Simulation summary

At the r2SCAN level, the (121) surface of Mg2Pd6P [Immm] shows a work function of 4.43 eV.
According to rev-vdW-DF2, TlSrI3 [Cmcm, No. 63] has an average volume per atom of 42.4 A^3/atom.
At the r2SCAN level, KTaWO6 [Ima2, No. 46] shows a formation energy from the elements of -2.69 eV/atom.
According to r2SCANh, TiGe2O6 [P42/mnm, No. 136] has a high-frequency dielectric constant of 4.64, a minimum optical phonon frequency at q = 0 of 111 cm⁻¹ and a max. Gamma-point phonon frequency (incl. LO/TO splitting) of 857 cm⁻¹.
At the r2SCAN level, ordered Cu2Se2.5S0.5 [Pmmn, No. 59] shows a calculated band gap of 0.00 eV.
In the lab, FeB (Pnma) shows a work function of 3.6 eV. According to r2SCAN, the (111) surface of FeB [Cmcm] has a work function of 5.03 eV.
At the r2SCAN level, the (101) surface plane of ordered Au2Se2.5S0.5 [Pmmn, No. 59] (remark: perhaps lowered by a distortion) shows a specific surface energy of 0.10 J/m².
According to r2SCAN+rVV10, hexagonal vanadium disilicide (remark: the magnetic order is undecided) has a magnetic moment per atom of 0.06 μ_B/atom.